First-principles data

## Cu/Cu(100), single adatom at a close-packed step with alternating Cu and Mn edge atoms
r2SCAN+rVV10 results
remark: the added element's arrangement is assumed
adsorption energy difference between the foot of the step and the terrace (step minus terrace, negative if the step is favored): -0.510 eV

## a single Rh adatom at an A step (with a square microfacet), with Ti in every second site of its edge, of Rh(111)
r2SCAN+rVV10 results
remark: the slab's magnetism may be an artefact; the added element's arrangement is assumed
adsorption energy difference between the foot of the step and the terrace (step minus terrace, negative if the step is favored): -1.345 eV